According to DFT (PBEsol), randomly located boron interstitial defects (B_i) in ruthenium (Ru) (P6₃/mmc, no. 194) (6.2 for every 100 atomic sites of the perfect crystal) has a typical B–B NN distance of 3.29 Å, a typical separation of B from its nearest Ru neighbour of 2.01 Å and a typical Ru–Ru NN distance of 2.59 Å.
According to DFT (PBEsol), randomly placed B atoms on Si sites in WSi2 (I4/mmm) (12.2 per 100 lattice sites, or 18% of the Si sites) has a typical B–B NN distance of 2.72 Å, a typical separation of B from its nearest W neighbour of 2.44 Å, a typical separation of B from its nearest Si neighbour of 2.46 Å, a typical W–W NN distance of 3.09 Å, a typical separation of W from its nearest Si neighbour of 2.52 Å and a typical Si–Si NN distance of 2.56 Å.
At the DFT (PBEsol) level, randomly distributed substitutional B on Si sites in cobalt disilicide (CoSi₂) (Fm3̄m, no. 225) (5.8 defects per 100 lattice sites, i.e. 9% of the Si sublattice) (remark: many defects may have changed form on relaxing) shows a typical B–B NN distance of 3.43 Å, a typical separation of B from its nearest Co neighbour of 2.05 Å, a typical separation of B from its nearest Si neighbour of 2.24 Å, a typical Co–Co NN distance of 3.51 Å, a typical separation of Co from its nearest Si neighbour of 2.25 Å and a typical Si–Si NN distance of 2.53 Å.
According to DFT (PBEsol), randomly located boron interstitial defects (B_i) in tantalum (Ta) (Im3̄m, no. 229) (12.0 for every 100 atomic sites of the perfect crystal) has a typical B–B NN distance of 3.65 Å, a typical separation of B from its nearest Ta neighbour of 2.11 Å and a typical Ta–Ta NN distance of 2.75 Å.